DFT results

| Formula | Symmetry | System | Theory | Remark | Electromigration wind-force coefficient K, Z*$_{wind}$ × ρ, with j parallel to the jump vector (negative = force in the direction of electron flow) [uOhm cm] |
|---|---|---|---|---|---|
| Mo | Im-3m | jump of one solute Cr atom into a neighboring Mo vacancy, 2.73 Å jump with fractional vector 0.5, 0.5, 0.5 | r2SCAN + a wind-force scattering model | this method missed its lab check; the functionals differ widely; its sign is often wrong in transition metals | -116 |